## hydroxylated monoclinic HfO2(001), with 7.6 bridging OH per nm², band of the O-H stretch of hydrogen-bonded OH bonded to two Hf (the lower in wavenumber of 2 such; one mode per cell) at the reacting site after the step O-H* + HfCl4 → O-HfCl3* + HCl, 1.1 nm² cell
DFT-PBEsol results
remark: not checked against measurements; the product may have lower forms; rough, from few k-points
infrared band strength per cell, summed over the two in-plane axes: 3300 km/mol

## MoCl$_{5}$ on clean α-Al$_{2}$O$_{3}$(0001), coverage 0.73 per nm², intact
r2SCAN+rVV10 results
remark: partly dissociated, with a bond stretched by over 18%; at best metastable, as a reacted form is lower in r2SCAN+rVV10; a bond of the surface opens
deformation energy of the surface: 5.22 eV
adsorbate distortion energy: 2.62 eV
adsorbate-surface interaction energy E$_{int}$ at the adsorbed geometry: -10.96 eV
adsorption energy contribution from nonlocal vdW correlation: -0.48 eV
change in zero-point energy upon adsorption: 0.04 eV
ω$_{max}$ of the adsorbate (harmonic): 817 cm-1

## adsorbed N$_{2}$H$_{4}$ on Mo(110) with preadsorbed CH$_{2}$CHCH$_{2}$ at 2.7 per nm², 1.12 nm² cell
rev-vdW-DF2 results
closest N(ads)–Mo(surf) contact: 2.29 Å
longest nitrogen-hydrogen bond length in the adsorbate: 1.04 Å
N–N bond length in the adsorbate: 1.46 Å

## F on O's site in amorphous In-Zn oxide (In:Zn = 1:1), charge +1, as a fluoride ion, with F bonded to In at 2.24 Å, In at 2.31 Å, In at 2.32 Å
DFT-r2SCAN results
remark: a learned potential made the glass
highest harmonic wavenumber of the defect with the host atoms frozen: 321 cm-1
Bader partial charge on that fluorine: -0.80 e

## a 5-atom Ni cluster on bare GaN(10-10), unreacted with the surface
DFT-PBEsol results
remark: the same calculation in r2SCAN+rVV10 missed its lab check
energy of the heaped or upright form less the flat-lying form: 0.01 eV

## SiHCl$_{2}$* dissociation into SiCl$_{2}$* and H* on the Si-terminated C49-TiSi$_{2}$(021) surface (a < c < b)
optB88-vdW//rev-vdW-DF2 results
remark: not checked against measurements
reaction energy for separately adsorbed reactants and products: -0.16 eV

## TiN(111), with a full layer of O in the places of the next N, and H on one O in three, surface O atom (bonded to 3 Ti; 0.1 Å below the adsorbate-free surface's top heavy atom; one of 3 alike) beside reacted Sn(NMe2)4 (split into C6H20N3Sn (with H2 from the slab, with no bond to the surface) and C2H7N (with H from the slab, with no bond to the surface)), coverage 1.08 per nm²
r2SCAN+rVV10 results
remark: an idealized termination; other products may be lower
length of the shortest oxygen–titanium bond: 1.98 Å
longest O–Ti bond length: 2.00 Å

## α-In$_{2}$Se$_{3}$-type Ga$_{2}$Se$_{3}$ monolayer, at -1% biaxial strain, relaxed from a polar start, fourfold metal below and sixfold above
r2SCAN+rVV10 results
remark: not checked against measurements
lattice parameter: 3.738 Å
distance between the top and bottom atomic planes: 6.32 Å
height of the middle anion above the metals' mean: 0.357 Å
2D electric polarization along the upward surface normal: -11.62 pC/m
voltage of the top-side vacuum with respect to the bottom-side vacuum: -1.313 V
mean in-plane 2D stress (positive if tensile): -1.47 N/m

## ullmannite-type PdSbS (P213), r2SCAN structure
DFT-HSE06 results
v$_{F}$ (Fermi-surface average): 5.13 ×10⁵ m/s

## reaction chain-C6* → 2 CCC* on Al/Ir-terminated IrAl(110), chain-C6: a chain of bare carbon atoms
harmonic transition-state theory on RPBE//rev-vdW-DF2 results
log10 k$_{fwd}$ (s⁻¹) at 200 °C: -7.5
log10 k$_{fwd}$ (s⁻¹) at 300 °C: -4.0
log10 k$_{fwd}$ (s⁻¹) at 400 °C: -1.6
log10 of the site-normalized backward rate constant in s⁻¹ at unit coverages, 300 °C: 2.3

## asymmetric 27.8° grain boundary (2 -8 7)/(-10 4 1) (Σ13) in CsCl-type RuAl
RPBE results
remark: not checked against measurements; a lower structure may exist
grain boundary energy per unit area: 1.58 J m-2

## LaRh2Ge2 (I4/mmm), r2SCAN structure
DFT-HSE06 results
specific Sharvin conductance, (001) plane: 0.559 ×10¹⁵ S/m²
specific Sharvin conductance, (100) plane: 0.307 ×10¹⁵ S/m²
specific Sharvin conductance, (110) plane: 0.296 ×10¹⁵ S/m²
specific Sharvin conductance, (101) plane: 0.361 ×10¹⁵ S/m²
specific Sharvin conductance, (111) plane: 0.332 ×10¹⁵ S/m²

## AuAl2 (Fm-3m), slip by [100] on (001), between atomic planes 1.50 Å apart
LDA on r2SCAN geometries results
remark: not checked against measurements
unstable SFE with out-of-plane relaxation only: 1409 mJ/m²

## cubic Rh (Fm-3m, #225), Rh-site Co impurity at the 60° dislocation (b = 1/2⟨110⟩), Burgers vector 1/2⟨110⟩, line along ⟨110⟩, glide plane (111), one defect per 8.0 Å of line
DFT-PBEsol results
nearest-neighbor distance of Co at the dislocation core: 2.5 Å
q_Löwdin(Co) at the dislocation core: 0.43 e
Hirshfeld moment on the Co atom at the dislocation core: 1.36 Bohr magnetons
distance r from the core center, most stable site: 3.1 Å
Voronoi excess volume of its most favourable core site before segregation: -2.5 %

## HfO$_{2}$ + 3.12 at.% C (cation basis), orthorhombic Pbca, antipolar, stress-free, one quasi-random Hf31CO64 cell
r2SCAN+rVV10 results
remark: not checked against measurements
shortest cell edge in the pseudocubic setting: 5.000 Å
intermediate axis length of the pseudocubic unit cell: 5.053 Å
longest pseudocubic lattice constant: 5.217 Å

## interstitial H near the interface of nitrided SiO2 on 4H-SiC(11-20), 1.5 Å into the 4H-SiC from interface 2, bonded to 1 N at charge +1, bonded to 2 Si at charge -1
HISS results
remark: one site in one model; its depth differs with its charge; the same calculation in HSE06 missed its lab check
defect effective U parameter centered on charge state 0: 0.19 eV

## gas-phase dissociation SiBr(NMe2)3⁺ → Si(NMe2)3 + Br⁺
ωB97M-V//ωB97X-D3(BJ) results
remark: not checked against measurements
dissociation energy D_0: 8.46 eV

## amorphous phase of In-Ga-Zn-O with 10:1:1 cation stoichiometry, Ga atom (bonded to 4 O at 1.81 to 1.88 Å), defect-free, quenched sample 4
HSE06 on r2SCAN geometries results
remark: such values missed their lab check; a learned potential made the glass
C_Q(⁷¹Ga): 15.0 MHz

## bare Si(100) in the p(2×2) buckled-dimer reconstruction, C atom (bonded to 2 H, C and Al; C-C 1.52 Å, C-Al 2.03 Å) of intact adsorbed AlEt3, coverage 0.85 per nm²
r2SCAN+rVV10 results
remark: at best metastable, as a reacted form is lower
length of the shortest carbon–hydrogen bond: 1.10 Å
longest C–H bond length: 1.13 Å
vertical offset Δz from the highest non-H atom of the pre-adsorption surface: 2.0 Å

## one Sn atom on unsupported monolayer h-BN with one missing B atom, at the transition state for passing through
r2SCAN+rVV10 results
remark: the path didn't fully converge
magnitude of z relative to the sheet midplane: 0.55 Å
Bader partial charge of tin: 1.48 e
local magnetic moment on the Sn atom from Hirshfeld partitioning: 0.62 Bohr magnetons
spin moment of the whole cell (N↑ − N↓): 1 Bohr magnetons
shortest Sn-N distance: 1.93 Å
sheet deformation energy: 1.67 eV

## amorphous phase of In-Ga-Zn-O with 1:2:1 cation stoichiometry, O vacancy holding one H (charge 0; as H on metal; the missing O was bonded to 2 Ga and 1 Zn; nearest metals Ga at 1.6 Å, Zn at 2.1 Å, Ga at 2.3 Å, Ga at 3.1 Å and Zn at 3.1 Å)
DFT-r2SCAN results
remark: not checked against measurements; a learned potential made the glass; this form is never the stable one in HSE06
standard deviation σ of the entire In, Ga and H hyperfine pattern in ESR: 58.0 mT
RMS field spread σ$_{B}$ of the whole In, Ga and H EPR hyperfine pattern about its center of gravity (largest single-nucleus contribution excluded): 4.6 mT
unpaired-spin participation ratio relative to the cell size (about 170 atoms): 0.041

## gaseous ReMe3, name: trimethylrhenium
ωB97M-V without VV10//ωB97X-D3(BJ) results
molecular dipole moment: 0.22 D

## one hydrogen atom at an oxygen vacancy site in a-InGaZnO$_{4}$ (cooling rate of 270 K/ps), charge +1, with H bonded to Zn at 1.66 Å, Zn at 1.76 Å, and 2.79 Å from the nearest O
DFT-r2SCAN results
remark: a learned potential made the glass; this method's wavenumbers just missed their lab check
highest harmonic vibrational frequency of H: 1439 cm-1
Bader net charge on hydrogen: -0.45 e

## α-cristobalite SiO$_{2}$ (101) with silanol number α$_{OH}$ = 4.9 nm⁻² (single silanols), O atom (bonded to C and Hf; one of 4 alike) of intact adsorbed Hf(OEt)4, coverage 0.61 per nm²
r2SCAN ΔSCF on r2SCAN+rVV10 geometries results
remark: its lab check passed, but had no case like this; at best metastable, as a reacted form is lower
O 1s core-electron binding energy (CEBE) from the adsorbate-free substrate's vacuum level on a scale anchored to one measured line: 536.58 eV
O 1s binding energy shift relative to the substrate peak: -1.40 eV
O 1s BE shift from the substrate line (initial-state part only): -0.88 eV
final-state (screening) contribution to the O 1s binding energy shift from the substrate line: -0.52 eV